PBE run on RhAsO [P2_13] finished: calculated electronic band gap = 1.3 eV
r2SCAN+rVV10 run on IrPtBe3 [I4mm] finished: spin polarization of the current (negative for minority spin) = 0.0 %, rms electron velocity at the Fermi level = 9.57 10⁵ m/s, lowest plasma frequency ωp along any direction = 3.74 eV, ρλ product = 16.4 10⁻¹⁶ Ω m², ρλ along the best axis = 13.1 10⁻¹⁶ Ω m², ρλ along the worst axis = 33.6 10⁻¹⁶ Ω m²
r2SCAN run on La4Lu [Immm] finished: V/N = 35 A^3/atom
r2SCAN run on LuIr2Si2 [P4/nmm] finished: total magnetic moment per atom = 0.0 μB/atom
HSE06 run on Hg2Mo2O7 [P-1] finished: calculated electronic band gap = 3.0 eV
HSE06 run on BaLa2SiN4 [I-42d] finished: calculated electronic band gap = 2.3 eV
r2SCAN, of the electrons alone, at long wavelengths run on Li2BaSiS4 [I-42m] finished: real part of the refractive index = 2.067, optical anisotropy Δn = 0.017
r2SCAN run on Sr3TlAs3 [Cm] finished: density ρ = 5.43 g cm⁻³, decomposition energy ΔEd (compound minus competing phases) = 81 meV atom⁻¹, atomisation energy per atom = 3.32 eV atom⁻¹, total density of states (TDOS) at EF = 0.10 per eV per atom
r2SCAN+rVV10 run on CuZnTlP4 [I-4m2] finished: V/N = 19 A^3/atom
r2SCAN, of the electrons alone run on CaPb2Cl6 [I4/mmm] finished: optical anisotropy Δn = 0.011, real part of the refractive index = 1.966
r2SCAN run on Li12AcHg [Fm-3c] finished: density ρ = 2.71 g cm⁻³, atomisation energy per atom = 1.69 eV atom⁻¹
r2SCAN run on KTa(BO3)2 [R-3], temperature: 300 finished: four-phonon contribution to the total scattering rate of heat-carrying phonons at 300 K (BTE, r2SCAN) = 20 %, κ-weighted median phonon MFP (r2SCAN, BTE, 300 K) = 12.1 nm
r2SCAN+rVV10 run on CaZr2I4Cl2 [P-3m1], temperature: 300 finished: highest directional κL at 300 K (r2SCAN+vdW) = 8.8 W/(m K), smallest principal value of the lattice thermal conductivity tensor at 300 K from the Boltzmann transport equation with r²SCAN = 0.41 W/(m K), r2SCAN+rVV10 anisotropy ratio (max/min) of the lattice thermal conductivity at 300 K = 21.6, average LTC at 300 K excluding isotope scattering, from r2SCAN Boltzmann transport calculations = 6.04 W/(m K), mean relative phonon linewidth at 300 K (dispersion-corrected r2SCAN) = 1.4 %, coherence fraction κC/(κP + κC) at 300 K from r2SCAN BTE calculations = 1 %
r2SCAN run on Mg3CuAl3Si2 [P-62m] finished: density ρ = 3.00 g cm⁻³, decomposition energy ΔEd (compound minus competing phases) = 37 meV atom⁻¹, atomisation energy per atom = 3.37 eV atom⁻¹, total density of states (TDOS) at EF = 0.29 per eV per atom
r2SCAN run on Hf2Zr3Sb3Se [P6_3/mcm] finished: density ρ = 9.34 g cm⁻³, decomposition energy ΔEd (compound minus competing phases) = 44 meV atom⁻¹, atomisation energy per atom = 5.29 eV atom⁻¹, total density of states (TDOS) at EF = 0.56 per eV per atom
r2SCAN run on Y4B5C4 [Immm] finished: density ρ = 4.68 g cm⁻³, decomposition energy ΔEd (compound minus competing phases) = 48 meV atom⁻¹, total density of states (TDOS) at EF = 0.32 per eV per atom
r2SCAN run on Sr3(BO3)P [P6_3/mmc] finished: conduction-band density of states effective mass = 0.37 m_0, electron effective mass in the lightest direction = 0.34 m_0, effective electron mass mn* in the direction of largest mass = 0.51 m_0, vertical energy gap from the conduction band edge to the next band up = 0.31 eV, valence-band DOS effective mass = 6.72 m_0, minimum eigenvalue of the hole effective-mass tensor = 0.41 m_0
r2SCAN+D4 run on SbPS4 [P-1] finished: low-frequency dielectric constant = 29
r2SCAN+U run on Pb2CoTaO6 [C2/m] finished: ΔHf = -1.9 eV atom⁻¹
r2SCAN+rVV10 run on NaBeBO3 [C2/m] finished: calculated minimum direct band gap = 5.31 eV
HSE06, on the structure from r2SCAN+rVV10 run on SrMg2As2 [P-3m1] finished: ion-clamped dielectric constant from the HSE06 hybrid functional = 7.49
r2SCAN run on LiPtGa2 [Fm-3m] finished: ΔHf = -0.7 eV atom⁻¹
r2SCAN run on Li2TiWO6 [Pnn2] finished: ΔHf = -2.7 eV atom⁻¹
r2SCAN, of the electrons alone, at long wavelengths run on LiBiCl4 [I4_1/a] finished: optical anisotropy Δn = 0.130, real part of the refractive index = 2.066